Simulation summary

Ba2Ga (101) surface in Pnma; r²SCAN+rVV10; surface energy γ: 0.5 J/m2
Mg13Cd4Al12 (310) surface in I-43m; r2SCAN meta-GGA; surface energy γ: 0.8 J/m2
Pt2SbAs3 (001) surface in P2_1; r²SCAN+rVV10; surface energy γ: 1.3 J/m2
VTc2Sb (110) surface in Fm-3m; r²SCAN+rVV10; surface energy γ: 2.3 J/m2